First-principles data

With PET-OMat-S (machine-learned potential), we obtain for Ta5Mo (P4/mmm) (remark: without LO-TO splitting) a highest optical phonon frequency at Γ of 201 cm^-1.

Calculations on ScZr₅Zn₄ (P4/mmm) with DFT (PBEsol) (remark: without LO-TO splitting) yield a highest optical phonon frequency at Γ of 204 cm^-1.

Calculations on Ti5MoCu2 (I4/mmm) with PET-MAD-S 1.6 (machine-learned potential) (remark: without LO-TO splitting) yield a highest optical phonon frequency at Γ of 273 cm^-1.

With DFT (PBEsol), we obtain for Rb₃O₄F (I4/mmm) (remark: without LO-TO splitting) a highest optical phonon frequency at Γ of 1202 cm^-1.

Calculations on NbW₂Mo (Immm) with MACE-MPA-0 (machine-learned potential) (remark: without LO-TO splitting) yield a highest optical phonon frequency at Γ of 269 cm^-1.

Calculations on Ge₆TeSe₅ (Cm) with SevenNet-0 (machine-learned potential) (remark: without LO-TO splitting) yield a highest optical phonon frequency at Γ of 179 cm^-1.

Calculations on Nb₂BAs (P6₃/mmc) with SevenNet-0 (machine-learned potential) (remark: without LO-TO splitting) yield a highest optical phonon frequency at Γ of 310 cm^-1.

Calculations on YAuAgIn (F-43m) with DFT (PBEsol) (remark: without LO-TO splitting) yield a highest optical phonon frequency at Γ of 159 cm^-1.

With PET-OMAD-S (machine-learned potential), we obtain for Ca₅ZnPb₃ (P6₃/mcm) (remark: without LO-TO splitting) a highest optical phonon frequency at Γ of 222 cm^-1.

Calculations on Sr₂Cu (Pnma) with DFT (PBEsol) (remark: without LO-TO splitting) yield a highest optical phonon frequency at Γ of 177 cm^-1.

Calculations on Zr₄Cu₃ (I4/mmm) with EAM (force field) (remark: without LO-TO splitting) yield a highest optical phonon frequency at Γ of 209 cm^-1.

With DFT (PBEsol), we obtain for LaRhGe (P63/mmc) (remark: without LO-TO splitting) a highest optical phonon frequency at Γ of 238 cm^-1.

With SevenNet-l3i5 (machine-learned potential), we obtain for LuBiO₄ (C2/c) (remark: without LO-TO splitting) a highest optical phonon frequency at Γ of 604 cm^-1.

With DFT (PBEsol), we obtain for IrCo₈ (I4/mmm) (remark: without LO-TO splitting) a highest optical phonon frequency at Γ of 284 cm^-1.

Calculations on WRu₂Al (P4/mmm) with PET-OMat-S (machine-learned potential) (remark: without LO-TO splitting) yield a highest optical phonon frequency at Γ of 342 cm^-1.

With EAM (force field), we obtain for Pt₂AgCu₄ (R3m) (remark: without LO-TO splitting) a highest optical phonon frequency at Γ of 255 cm^-1.